Simulation summary

cobalt dichloride, 2D sheet, in-plane strain: +1.2%, biaxial by DFT (LDA) => wavenumber of the lowest-lying optical phonon at the Brillouin zone centre (negative if imaginary) 158.3 1/cm
CuZr2Se4 [Fd-3m] by GFN1-xTB (tight binding) => wavenumber of the lowest-lying optical phonon at the Brillouin zone centre (negative if imaginary) 60.66 1/cm
Co2AlNi [P-6m2] by EAM (force field) (remark: doubtful: it relaxed to a cell whose proportions differ from the given one's by over 8%) => wavenumber of the lowest-lying optical phonon at the Brillouin zone centre (negative if imaginary) 87.32 1/cm
TiMoHfO6 [P3m1] by MACE-MPA-0 (machine-learned potential) => wavenumber of the lowest-lying optical phonon at the Brillouin zone centre (negative if imaginary) -50.94 1/cm